DFT results

barium metatantalate (BaTa2O6) (P-31m); TASK; computed minimum direct energy gap: 5.534 eV [experiment: BaTa2O6 (tetragonal, P4/mbm): band gap 3.8 eV]
K2SrPb2Se4 (C2/m); r2SCAN+rVV10; computed minimum direct energy gap: 1.296 eV
ScInN2 (C2/m), +2.4% strain along [001], no Poisson relaxation; BLYP; computed minimum direct energy gap: 1.426 eV
HgZn4S5 (I-4), (001)-plane biaxial strain: +1.6%; r2SCAN0; computed minimum direct energy gap: 3.398 eV
Be2Br3I (Cm), lattice parameters set to Be2Cl3I values; HSE06+D3; computed minimum direct energy gap: 5.980 eV
Al5P2AsN2 (I-4m2); DD-PBE0; computed minimum direct energy gap: 2.548 eV
Cd2Al2Se5 (P-3m1); HSE06+D3; computed minimum direct energy gap: 1.341 eV
CdSnS2 (P6_3mc); TASK; computed minimum direct energy gap: 2.540 eV